Simulation summary

Na2AlF5 (space group Immm) by PBEsol -> cell volume per atom 12.3 Å³/atom
HfO2 (space group Pbcn), +0.75% uniaxial strain along [001] by PBEsol -> total energy per atom referenced to zero strain 0.385 meV per atom, uniaxial tensile stress (negative in compression) 1.590 GPa
CoNiCu4Al4 (space group No. 8) by LDA -> cell volume per atom 12.5 Å³/atom
Mg3Y2Co2 (space group No. 65) by BEEF-vdW -> cell volume per atom 21.7 Å³/atom
Rh2Pt2Cu3 (space group C2/m) by PBEsol -> cell volume per atom 13.2 Å³/atom
Be2HgZn2Se5 (space group No. 160), uniaxial strain ∥ [11-20]: -0.75% by PBEsol -> electron effective mass m* 0.11 m₀
V2MoS4Se2 (space group No. 187) by r²SCAN+rVV10 -> average DOS within approximately ±0.2 eV of the Fermi level 0.222 states/eV per atom, DOS spin polarization near E_F -50.57 %, highest spin moment of any atom 1.037 μB
Lu2Ge2O5 (space group P-3m1) by rev-vdW-DF2 -> cell volume per atom 14.3 Å³/atom
CdHg2ZnTe4 (space group No. 160) by r²SCAN -> average DOS within approximately ±0.2 eV of the Fermi level 0.470 states/eV per atom
Mg2SeS (space group P-4m2) by mBEEF -> cell volume per atom 24.3 Å³/atom
CoPb2 (space group No. 70) by PBEsol -> formation energy 0.27 eV per atom
Hf2OCl5 (space group No. 139) by r²SCAN -> unit-cell edge length a 6.999 angstrom, c 8.923 angstrom, density ρ 4.181 g/cc, average nearest-neighbor distance 2.287 angstrom, smallest first-neighbour distance of oxygen 1.930 angstrom, maximum distance from O to its first-shell neighbors 1.930 angstrom
Nb3Si5C8 (space group No. 156), uniaxial strain ∥ [1-100]: +2.4% by WC -> average DOS within approximately ±0.4 eV of the Fermi level 0.345 states/eV per atom
AsOF (space group No. 9), under biaxial strain of +1% in the (100) plane by rVV10 -> theoretical minimum direct energy gap 3.888 eV
C10H4P2S2 (space group P21/c) by r²SCAN+D3(BJ) -> formation energy 0.29 eV per atom
RuPtNi3Al5 (space group No. 99) by BLYP -> average DOS within approximately ±0.2 eV of the Fermi level 0.391 states/eV per atom